| Crystal | System | Theory | Remark | Result |
|---|---|---|---|---|
| pristine Ir(111) | band of the Ir-H stretch of IrH bonded to 9 Ir and Si (one mode per cell) at the reacting site after the step SiH2Cl* → SiH2* + Cl* (earlier: SiH2Cl2 dissociates at its bond to Cl), 1.0 nm² supercell | r²SCAN+rVV10 | one H had left the Si atom beforehand, which the equation doesn't show; the product may have lower forms | mean length of the bonds involved in the stretch 1.599 Å; Cartesian spring constant between the bonded atoms along the internuclear axis 15.2 eV/Å² |
| amorphous InGaZnO4 with 6.9 OH per nm² | band of the Ga-O stretch of OH bonded to Ga (the higher in wavenumber of 2 such; one mode per cell) at the reacting site before the step O-H* + TiCl4 → O-TiCl3* + HCl, 1.2 nm² cell | r²SCAN+rVV10 | one small patch, and a learned potential made the glass | mean length of the bonds involved in the stretch 1.789 Å; Cartesian spring constant between the bonded atoms along the internuclear axis 19.8 eV/Å² |
| α-cristobalite SiO<sub>2</sub>(101) with a single-silanol density of 4.9 nm⁻² | band of the Mo-N stretch of N bonded to two C and Mo (3 modes per cell) at the reacting site before the step O-Mo(NMe2)3* → O-MoH(NMe2)2* + MeN=CH2 (earlier: Mo(NMe2)4 binds at O-H and loses NMe2 as HNMe2), 1.6 nm² supercell | r²SCAN+rVV10 | - | mean length of the bonds involved in the stretch 1.935 Å; Cartesian spring constant between the bonded atoms along the internuclear axis 18.3 eV/Å² |
| bare GaAs(110) | band of the antisymmetric C-H stretch of CH3 bonded to Si (6 modes per cell) at the reacting site after the step SiMe3(NMe2) → SiMe3* + NMe2*, 1.4 nm² cell | GGA-PBEsol | the product may have lower forms | mean length of the bonds involved in the stretch 1.104 Å |